compound  symmetry  case  functional  result
SbTeBr  P3m1  nanosheet, 2-layer slab  HSE06+D3(BJ)  conduction-band effective mass 0.19 m0
Ge4Si11C  Pm  gallium substitutional on silicon (Ga_Si) (site 9 of 11), on 1 of 22 sublattice sites  r2SCAN meta-GGA  cell parameter a 6.570 Å; b-axis lattice constant 3.801 Å; cell parameter along the c axis 12.64 Å; mean distance between the dopant and its 4 nearest neighbours 2.342 Å; relative change in volume per atom 0.415 %
FeSb2  Pnnm  (001)-oriented surface, t_film = 4.7 Å  GGA-PBEsol  mean nearest-neighbour (NN) spacing 2.412 Å; film thickness t from the outermost nuclear positions 3.007 Å; shortest interatomic contact 2.248 Å
Sc2Cu2Zn  P4/mbm  Ag substituting for Zn, 1 in 6  GGA-PBEsol  mean density of states in a window of roughly ±0.4 eV centred on EF 0.802 states/eV per atom
Ga8PAs5Sb2  Pmm2  -  r2SCAN meta-GGA  calculated largest energy gap near the Fermi level 0.607 eV; calculated gap between the highest occupied and lowest unoccupied levels 0.607 eV
SrPtGa3  I4mm  silver substitutional on platinum (Ag_Pt), on 1 of 5 sublattice sites  GGA-PBEsol  substitution energy 1.43 eV
Cs3Rb2AuBiSb  R3m  -  DFT-LDA  V/N 39.2 Å³ per atom
Ti2Nb  -  (001) film, about 13 Å thick, with Hf for the outermost Ti  MGGAC  WF 3.38 eV
ordered W0.5Mo0.5Te2  -  chromium substitutional on tungsten (Cr_W) in a sheet, on 1 of 6 sublattice sites  HSE06 hybrid DFT  calculated largest energy gap near the Fermi level 1.289 eV; calculated gap between the highest occupied and lowest unoccupied levels 1.289 eV
CrIr4  I4/m  (001)-oriented surface, t_film = 5.7 Å  r2SCAN meta-GGA  WF 5.19 eV
Ca3V2O8  C2/m  iridium substitutional on calcium (Ir_Ca) (site 1 of 2), on 1 of 12 sublattice sites  EV93  M_tot per cell 1.006 μ_B; highest spin magnetic moment among all atomic sites 0.841 μ_B
SrCaNCl  R3m  (11-20)-oriented surface, t_film = 3.7 Å  HISS  electron affinity 1.31 eV
Ca4Au5Si3  Cm  antimony substitutional on silicon (Sb_Si) (site 3 of 3), on 1 of 9 sublattice sites  HSE06 hybrid DFT  substitution energy -0.25 eV
LaFe2AlO6  Imm2  (100)-oriented surface, t_film = 8.4 Å  HSE06 hybrid DFT  electron affinity 4.53 eV
Zr3PAs  Cmcm  -  MS0  mean density of states in a window of roughly ±0.4 eV centred on EF 0.581 states/eV per atom
Föppl-structure LiO  -  copper substitutional on lithium (Cu_Li) (site 2 of 2), dopant: Cu, 6.25%  r2SCAN meta-GGA  cell parameter a 3.161 Å; cell parameter along the c axis 8.320 Å; mean distance between the dopant and its 6 nearest neighbours 2.016 Å; relative change in volume per atom 7.414 %